Simulation summary

With r²SCAN on r²SCAN+rVV10 geometries, we obtain for a surface Ti atom (bonded to 6 O; 1.5 Å below the adsorbate-free surface's top heavy atom; Ti-O 1.81 to 2.16 Å) beside intact adsorbed ZrCl4 on hydroxylated anatase TiO2(001), with 4.7 terminal OH per nm² (coverage 0.78 per nm²) (remark: the real surface's full reconstruction is left out; less sure, as electrons probably drifted into a level that the hole pulls down) a Bader charge of Ti (with the core hole, counting its charge) of 2.13 e.